Calculated properties

NbW4Mo in #12, external pressure of 4 GPa; r2SCAN; minimum optical phonon frequency ω_min at the Γ point (imaginary modes negative) 152.2 cm^-1
Ca3Ag2Si in #123; MACE-MPA-0 (machine-learned potential); minimum optical phonon frequency ω_min at the Γ point (imaginary modes negative) 59.50 cm^-1